At the r²SCAN+rVV10 level, 2H-WS2 (P63/mmc) with Br on 2.08% of the S sites (7.7×10²⁰ cm⁻³) (bulk layered crystal, periodic array of neutral dopants, at the undoped r2SCAN+rVV10 lattice, site symmetry 3m) (remark: not checked against measurements) shows an average distance from Br to its nearest neighbors of 2.627 Å, a shift of Br away from its nominal lattice site of 0.26 Å and an average nearest-neighbor distance of the replaced atom in the undoped crystal of 2.409 Å.
According to r2SCAN meta-GGA, the nitrogen-on-oxygen substitutional defect in amorphous indium-gallium-zinc oxide (In:Ga:Zn molar ratio of 3:1:2) (first coordination shell of the O site before defect formation: Ga 1.85 Å, Zn 2.02 Å, Zn 2.05 Å, In 2.11 Å) (remark: a learned potential made the glass; not checked against measurements, and a related check on crystals missed; a single hole may be bound too weakly; one site in one model; includes a lasting rearrangement of the glass) has a (0/+) thermodynamic transition level below the conduction band edge of 0.14 eV and a (0/+) thermodynamic transition level above the valence band edge of 0.94 eV.